DFT results

We ran B2GP-PLYP-D3(BJ)//ωB97X-D3(BJ) on the gas-phase dissociation NbCl5(CO) → NbCl4(CO) + Cl (remark: not checked against measurements) and found that its bond dissociation energy at 0 K is 2.97 eV.
We ran ωB97M-V/SMD//B3LYP-D4 on aqueous Si-O scission with the HF/H$_{3}$O⁺ pair as the etchant (Si(OSiH$_{3}$)(OH)$_{2}$-OSiH$_{3}$ cluster for SiO$_{2}$) (3 further explicit waters, etchant at 1 mol/L, its parts already together, associative path) (remark: this method missed its lab check) and found that its electronic energy of the reactant complex relative to the separated reactants is -38.0 kJ/mol, its electronic energy of the first transition state relative to the separated reactants (Si-F forms and 3 H transfers) is -13.4 kJ/mol, its electronic energy of the first intermediate relative to the separated reactants (adduct) is -61.7 kJ/mol, its electronic energy of the second transition state relative to the separated reactants (H transfer) is -21.2 kJ/mol, its electronic energy of the second intermediate relative to the separated reactants (adduct) is -37.8 kJ/mol and its electronic energy of the third transition state relative to the separated reactants (H transfer) is -29.6 kJ/mol.
When the reaction Si2Cl6 → SiCl3* + SiCl3* (dissociative adsorption; SiCl3 = trichlorosilyl) on bare TiN(100) (1.16 nm² cell) is calculated with r²SCAN+rVV10, the zero-point correction to the activation barrier (from the adsorbed state) is -0.02 eV, the zero-point correction to the transition-state energy (relative to the separated reactants) is -0.06 eV, the zero-point correction to the adsorption energy before reaction is -0.05 eV and the zero-point correction to the reaction energy (from the separated reactants to the product) is -0.03 eV.
We ran PBE0-D3(BJ) on r²SCAN+rVV10 geometries on the reaction Si-O + HF → Si-F + H-O of one molecule with one Si-O bond in amorphous SiO2 of low density (at one 1.61 Å bond picked as typical, with the attacked Si bonded to 4 O, and the leaving O to 2 Si at an angle of 146° to the bond) (remark: the same calculation in r2SCAN+rVV10 missed its lab check on reaction energies; the glass is a bond-switching model; the attacked bond doesn't fully break) and found that its reaction energy (from the free gas and the empty glass, negative if favourable) is 0.35 eV.
When a Ga atom (bonded to 5 O; 3.50 Å from the defect) (the lower in coupling of 2 such) at an O vacancy (charge 0; the missing O was bonded to 1 In and 2 Ga; nearest metals Ga at 1.5 Å, Ga at 1.5 Å, In at 2.3 Å, Ga at 2.7 Å and Ga at 3.5 Å) in amorphous phase of In-Ga-Zn-O with 2:3:1 cation stoichiometry is calculated with LAK on r²SCAN geometries (remark: such values missed their lab check; a learned potential made the glass), the quadrupole coupling C_Q of ⁷¹Ga is -18.1 MHz.
When an O interstitial (O$_{\mathrm{i}}$) in boron nitride (BN) (space group #216) (charge +1, 1 unpaired electron, no free-carrier scattering, 1e20 defects/cm³) is calculated with HSE06 (partly with r²SCAN force constants) + T-matrix and Boltzmann transport (remark: the same calculation in r2SCAN missed its lab check on dopants that give free carriers; the defect's scattering is probably a little low; leaves out scattering by the defect's spin or reorientation; from a small supercell, whose images affect the defect strongly), the reduction of the lattice thermal conductivity at 300 K is 47 % and the added thermal resistivity at 300 K is 0.97 m K/kW.
We ran PBE0-D3(BJ) on gaseous ZnCl(SH) and found that its Zn-Cl distance (centre to ligand) is 2.078 Å, its Zn-S distance (centre to ligand) is 2.135 Å, its intrinsic atomic orbital charge on the central Zn is 1.26 e and its Bader charge on the central Zn is 0.98 e.
We ran hybrid DFT (HSE06) on a Fe interstitial (Fe$_{\mathrm{i}}$) in α-aluminum oxide (space group #167) (charge +1, spin 3/2, about Ci symmetry, nucleus: Al with 6 O at 1.84 to 1.97 Å, 3.68 Å from the atom with the most spin, mean of 2 alike) (remark: the isotropic part lacks core polarization) and found that its principal ²⁷Al hyperfine value (smallest in size) is 0.99 MHz, its principal ²⁷Al hyperfine value (middle in size) is 1.11 MHz and its principal ²⁷Al hyperfine value (largest in size) is 2.44 MHz.
We ran HISS on V_O + 2 H near the a-Al$_{2}$O$_{3}$/a-InGaZnO$_{4}$ interface (0.7 Å into the amorphous InGaZnO4 from interface 2) (remark: one site in one model; a lower structure may be missing; not checked against measurements) and found that its binding energy (positive if bound) relative to 2 free H atoms (charge +2 before and after) is 5.84 eV and its binding energy (positive if bound) relative to 2 free H atoms (Fermi level at the CBM of amorphous InGaZnO4) is 5.84 eV.
When platinum replacing one titanium atom 4.2 Å below the silicon-terminated (021) face of C49-TiSi$_{2}$ (axes a < c < b) is calculated with BEEF-vdW on rescaled rev-vdW-DF2 geometries (remark: the same calculation in rev-vdW-DF2 missed its lab check on pure metals; the real surface would probably be partly covered by its own adatoms), the substitution energy (Pt taken from solid Pt, Ti returned to solid Ti) is 2.60 eV and the segregation energy (from the like site 4.5 Å deep, negative if this site is favored) is 0.09 eV.
When Fe on Si's site in Si2N2O (space group Cmc21) (charge -1, spin 5/2, about C1 symmetry, nucleus: Fe with 1 O at 1.82 Å and 3 N at 1.89 to 1.91 Å, part of the defect and with the most spin) is calculated with DD-PBE0 on HSE06 geometries (remark: transition-metal guests' couplings missed their lab check; the orbital term is left out, and may be large), the isotropic ⁵⁷Fe hyperfine coupling a is -17.5 MHz and the axial ⁵⁷Fe hyperfine coupling b (A∥ = a + 2b) is -0.14 MHz.
When an O atom (bonded to 2 In and 2 Ga; 2.46 Å from the defect) at an O vacancy holding one H (charge -1; as H on metal; the missing O was bonded to 1 In, 1 Ga and 2 Zn; nearest metals Zn at 1.4 Å, Ga at 1.6 Å, Zn at 2.3 Å, In at 2.4 Å and Ga at 3.4 Å) in amorphous phase of In-Ga-Zn-O with 1:3:2 cation stoichiometry is calculated with HSE06 on r²SCAN geometries (remark: such values missed their lab check; a learned potential made the glass; it may ionize in a larger cell; metals trap two of the electrons, and in HSE06 such forms are almost never as stable as charge +1), the quadrupole coupling C_Q of ¹⁷O is 2.57 MHz.
When the gas-phase dissociative electron attachment e⁻ + RuMeF → RuMe + F⁻ is calculated with CCSD(T)//ωB97X-D3(BJ) (remark: not checked against measurements), the thermochemical threshold energy at 0 K is 1.34 eV.
When the reaction RhCp(CO)2* → Rh(CO)2* + (Cp)* on Rh(111) is calculated with harmonic transition-state theory on rev-vdW-DF2 (remark: this method missed its lab check on barriers; it probably has a faster way to split; DFT didn't follow the whole path), the log10 of the forward rate constant in s⁻¹ (200 °C) is 8.4, the log10 of the forward rate constant in s⁻¹ (300 °C) is 9.1, the log10 of the forward rate constant in s⁻¹ (400 °C) is 9.6, the log10 of the backward rate constant in s⁻¹ (300 °C, per site at unit coverages) is 2.5 and the log10 of the reaction probability per collision from the gas (300 °C) is 0.0.
When an inhibitor layer of (dimethylamino)trimethylsilane (bound by SiMe3(NMe2) + H* → SiC3H9* + C2H7N) on 2×1-reconstructed Ge(100) with both atoms of each dimer terminated by one H apiece (1.28 nm² cell) is calculated with optB88-vdW//r²SCAN+rVV10 (remark: r2SCAN+rVV10 missed its lab check on layers' densities and losses; this layer may not form), the reaction energy per added molecule (from 0 to 0.8 per nm²) is -0.19 eV, the reaction energy per added molecule (from 0.8 to 1.6 per nm²) is -0.26 eV and the reaction energy per added molecule (from 1.6 to 2.3 per nm²) is 0.10 eV.
When perovskite BaTiO3 with 3 Sn for Ti in 8 formula units (one quasi-random cell, stress-free, space group Cm) is calculated with r²SCAN+rVV10 (remark: not checked against measurements), the effective coordination number of Sn is 6, the largest displacement of Sn from its ideal site is 0.04 Å, the mean bond length of Ti is 1.946 Å, the shortest bond of Ti is 1.851 Å, the effective coordination number of Ti is 5.1 and the largest displacement of Ti from its ideal site is 0.19 Å.
When a Zn atom (bonded to 4 O; 3.37 Å from the defect) at an O vacancy holding one H (charge -1; as H on metal; the missing O was bonded to 1 In, 1 Ga and 1 Zn; nearest metals Ga at 2.1 Å, Zn at 2.3 Å, Zn at 3.1 Å, In at 3.4 Å and Zn at 3.5 Å) in amorphous In-Ga-Zn oxide (In:Ga:Zn = 1:3:6) is calculated with HSE06 on r²SCAN geometries (remark: such values missed their lab check; a learned potential made the glass; it may ionize in a larger cell; metals trap two of the electrons, and in HSE06 such forms are almost never as stable as charge +1), the quadrupole coupling C_Q of ⁶⁷Zn is -14.7 MHz.
We ran r²SCAN+rVV10 on Re on Zr's site in free-standing monolayer 1T-ZrS2 and found that its most stable charge with Fermi level in mid gap is 0.00 e.
When the gas-phase reaction SiH3Me + HF → SiH2MeF + H2 is calculated with transition-state theory on r²SCAN-D4//PBE0-D3(BJ) (remark: not checked against measurements; the barrier from the reactants' complex may be much higher), the log10 of the rate per molecule in s⁻¹ under 100 Pa of the co-reactant (200 °C) is -7.8, the log10 of the rate per molecule in s⁻¹ under 100 Pa of the co-reactant (300 °C) is -5.8 and the log10 of the rate per molecule in s⁻¹ under 100 Pa of the co-reactant (400 °C) is -4.4.
When an isolated slab with 4 metal-atom layers built from bulk non-polar Pbcn ZrO$_{2}$ in the (111) orientation (indexed on a 5.0 × 5.6 × 5.2 Å cell, bare) is calculated with r²SCAN+rVV10 (remark: not checked against measurements; the Pbcn crystal isn't quite a minimum; it may have no barrier to the lower form; only metastable; the k-mesh can miss a band edge), the electron affinity (from the bulk band edge, mean of both faces) is 2.44 eV.
When gaseous [W(NH2)5]2 is calculated with PBE0-D3(BJ) (remark: a ground state's spin is unsure), the shortest W-N distance (centre to ligand) is 1.970 Å, the longest W-N distance (centre to ligand) is 2.216 Å, the intrinsic atomic orbital charge on the central W is 1.65 e, the Bader charge on the central W is 2.66 e and the distance between the two central atoms is 3.561 Å.
When missing oxygen atom in amorphous In-Zn oxide with an In-to-Zn atomic ratio of 1:5 (150-atom sample no. 3) is calculated with HISS + transition-state theory with r²SCAN prefactors (remark: a learned potential made the glass; not checked against measurements; the highest saddle's energy is only estimated; corrected for the glass's own relaxation; a lower path may be missing), the activation energy of the defect's diffusivity (charge +2, 100 to 400 °C) is 1.50 eV and the log10 of the diffusivity's Arrhenius prefactor in cm²/s (charge +2, 100 to 400 °C) is -0.7.
We ran RPBE ΔSCF on r²SCAN+rVV10 geometries on a C atom (bonded to H, 2 C and Hf; C-C 1.42 to 1.47 Å, C-Hf 2.47 Å) of intact adsorbed HfCp2Me2 on bare (110)-oriented molybdenum surface (coverage 0.89 per nm²) (remark: not checked against measurements; partly dissociated, with a bond stretched by over 18%; at best metastable, as a reacted form is lower) and found that its core-level C 1s binding-energy shift (relative to C bonded to H, 2 C and Hf in gaseous HfCp2Me2, after adding the adsorbate-free surface's work function) is -1.54 eV.
When the reaction IrCl3(OH)(g) + e⁻ → IrCl2(OH)(g) + Cl⁻(g) is calculated with CCSD(T)//ωB97X-D3(BJ) (remark: not checked against measurements; a ground state's spin is unsure), the thermochemical threshold energy at 0 K is -1.25 eV.